Simulation summary

crystal	symmetry	case	theory	result
Y2C electride	R-3m	+3% shear, axes [11-20] and [1-100]	PET-OMat-S (machine-learned potential)	E_strained − E_unstrained 3.019 meV/atom; shearing stress 1.414 GPa
TaW2Mo	Immm	at a pressure of 16 GPa	DFT (r2SCAN)	longest Ta bond length in the first coordination shell 2.754 Å; volume strain εV -5.007 %
Hf3TeSe2H3I3	Cm	-	HSE06+D3	highest Γ-point phonon frequency of the simulation cell 1115 1/cm; mixing enthalpy with respect to R3m HfTeHI and R3m HfSeHI 1.401 meV/atom
YPSe4	P-1	at a pressure of 1.5 GPa	MACE-MPA-0+D3(BJ) (machine-learned potential)	lowest optical phonon frequency at Γ (imaginary shown as negative) 37.32 1/cm